First-principles data

According to r²SCAN+U, tetragonal Tl2Ba4Cu2HgO10 [I4/mmm] has a number of electrons in occupied 3d states per Cu atom of 9.2, a DOS-weighted average of E − E_VBM over occupied Cu 3d states of -3.91 eV, a number of electrons in occupied 5d states per Hg atom of 9.6, a DOS-weighted average of E − E_VBM over occupied Hg 5d states of -7.69 eV, a number of electrons in occupied 2p states per O atom of 5.1 and a DOS-weighted average of E − E_VBM over occupied O 2p states of -2.90 eV.
According to HSE06, C12H20Cl2CuN4O12 [P-1] has a max. abs. magnetic moment per Cu atom (within atomic spheres) of 0.70 μB.
According to HSE06, monoclinic Cs2CeAg2Te4 [C2/m] has a calculated lowest direct bandgap of 1.07 eV, a calculated fundamental gap including spin–orbit effects of 0.63 eV and a calculated smallest same-k valence-to-conduction gap with SOC of 0.91 eV.
According to r²SCAN+U+rVV10, monoclinic Ni(SO4)2 [C2/m] has a slope of E_g versus pressure of 127 meV/GPa, a calculated hydrostatic deformation potential of the gap (dE_g/dlnV) of -1.91 eV, a calculated hydrostatic deformation potential of the lowest direct gap (dE/d ln V) of -2.53 eV, a slope of ln(magnetic moment) vs. ln(volume) of 3.66 and a bulk modulus B of 15.0 GPa.
At the r2SCAN level, monoclinic Li2BiSbSe4 [P2/m] shows a number of electrons in occupied 4p states per Se atom of 4.8 and a DOS-weighted average of E − E_VBM over occupied Se 4p states of -2.47 eV.
At the r2SCAN level, rhombohedral YNb2Fe9 [R-3m] (remark: metallic, and in good metals electrons carry most of the heat) shows a Pugh's ratio B/G of 1.71, a speed of longitudinal sound waves of 5.90 km s⁻¹, a shear sound velocity of 3.38 km s⁻¹, a Debye velocity of 3.76 km s⁻¹, a characteristic Debye temperature Θ of 464 K and a minimum phonon thermal conductivity of 1.2 W/mK.
At the r2SCAN level, TbNiB4 [I4/mmm] shows a worst-axis ρ_0λ of 22.8 ×10⁻¹⁶ Ω m².
According to r2SCAN, orthorhombic Ti6InGe [Amm2] has an atomic volume of 17 Å^3/atom.
According to r2SCAN, hexagonal Sr3RuN3 [P6_3/m] has an E_f of -0.7 eV/atom.
At the r²SCAN+rVV10 level, trigonal Tl2PtAs2S6 [P-3] shows a conduction-band density-of-states effective mass of 3.7 m₀, a N_c at room temperature of 1.8e+20 cm^-3, an energy distance from the lowest conduction band to the next of 0.58 eV, an effective mass of holes of 1.7 m₀, an effective hole mass for density of states calculations of 1.9 m₀ and a valence band effective density of states N_v at room temperature of 6.6e+19 cm^-3.
According to r²SCAN+rVV10, monoclinic CsBiSiS4 [P2_1/c] has a minimum silicon–sulfur bond distance d_min of 2.11 Å, a minimum bismuth–sulfur bond distance d_min of 2.76 Å and a minimum cesium–sulfur bond distance d_min of 3.44 Å.
According to r2SCAN, FeCoP [P-62m] has a number of electrons in occupied 3d states per Fe atom of 6.8, an occupied Fe 3d band center relative to the Fermi level of -2.71 eV, a number of electrons in occupied 3d states per Co atom of 8.0, an occupied Co 3d band center relative to the Fermi level of -2.42 eV, a number of electrons in occupied 3p states per P atom of 3.8 and an occupied P 3p band center relative to the Fermi level of -5.91 eV.